{"formula": "ZnO (P63mc) with Mo on 2.08% of the Zn sites (8.8×10²⁰ cm⁻³)", "case": "periodic array of neutral dopants, at the undoped r2SCAN lattice, no spin-orbit coupling", "xc": "r2SCAN", "remark": "not checked against measurements", "mean energy of the second-lowest majority-spin Mo d level in the conduction band (above the valence band edge) [eV]": 3.36, "bottom of the second-lowest majority-spin Mo d level in the conduction band (above the valence band edge) [eV]": 3.18, "top of the second-lowest majority-spin Mo d level in the conduction band (above the valence band edge) [eV]": 3.70, "filling of the second-lowest majority-spin Mo d level in the conduction band [%]": 0.0, "share on Mo of the second-lowest majority-spin Mo d level in the conduction band [%]": 51}
{"formula": "P63mc ZnO containing 2.6×10²¹ cm⁻³ of Mo_Zn substitutional defects (6.25% of Zn sites)", "case": "neutral dopants arranged periodically, fixed undoped r2SCAN cell, without spin-orbit interaction", "xc": "HSE06 on r2SCAN geometries", "remark": "not checked against measurements; its carriers are neither clearly free nor bound", "mean energy of the second-lowest majority-spin Mo d level in the conduction band (above the valence band edge) [eV]": 4.15, "bottom of the second-lowest majority-spin Mo d level in the conduction band (above the valence band edge) [eV]": 4.12, "top of the second-lowest majority-spin Mo d level in the conduction band (above the valence band edge) [eV]": 4.16, "filling of the second-lowest majority-spin Mo d level in the conduction band [%]": 1, "share on Mo of the second-lowest majority-spin Mo d level in the conduction band [%]": 67}